DFT results

r²SCAN predicts that MoPt2-type VPt2 [Immm] has a volumetric mass density of 16.78 g/cm³, an energy relative to competing phases of -40 meV atom⁻¹, a crystal binding energy relative to isolated atoms of 5.96 eV/atom and an electronic DOS g(E_F) of 0.55 per eV per atom.

r2SCAN+rVV10 predicts that KSn3As3 [Pnma] has a volumetric mass density of 5.08 g/cm³, an energy relative to competing phases of -30 meV atom⁻¹ and a crystal binding energy relative to isolated atoms of 3.25 eV/atom.

r2SCAN+rVV10 predicts that Al2TeSe4 [I4/m] has a volumetric mass density of 4.55 g/cm³, an energy relative to competing phases of -3 meV atom⁻¹ and a crystal binding energy relative to isolated atoms of 3.68 eV/atom.

r2SCAN+rVV10 predicts that Cu2MgSnS4 [I-42m] has a volumetric mass density of 4.06 g/cm³, an energy relative to competing phases of 29 meV atom⁻¹ and a crystal binding energy relative to isolated atoms of 3.96 eV/atom.

r²SCAN gives Cs2AgF4 [Cmce] a volumetric mass density of 5.02 g/cm³, an energy relative to competing phases of -8 meV atom⁻¹ and a crystal binding energy relative to isolated atoms of 3.43 eV/atom.

r²SCAN predicts that RbNaTe5 [Cm] has a volumetric mass density of 4.59 g/cm³, an energy relative to competing phases of 49 meV atom⁻¹ and a crystal binding energy relative to isolated atoms of 2.42 eV/atom.

r2SCAN+rVV10 gives Hf2Hg [I4/mmm] a volumetric mass density of 14.53 g/cm³, an energy relative to competing phases of -37 meV atom⁻¹, a crystal binding energy relative to isolated atoms of 4.90 eV/atom and an electronic DOS g(E_F) of 0.70 per eV per atom.

r2SCAN+U predicts that LiMnSi2O6 [C2/c] has a volumetric mass density of 3.39 g/cm³ and an energy relative to competing phases of 23 meV atom⁻¹.